Q: What does a learned potential, Reuss's bound at 300 K, on a structure that the potential relaxed and DFT didn't give for the Y-Sn compound YSn (P63/mmc)?
A: The Reuss bulk modulus at 300 K by a learned potential is 62.6 GPa.

Q: What does r²SCAN give for Li4SrP2 (lithium strontium phosphide) (P63/mmc)?
A: The density is 2.36 g/cm³, the energy above competing phases is 25 meV/atom and the cohesive energy is 3.07 eV/atom.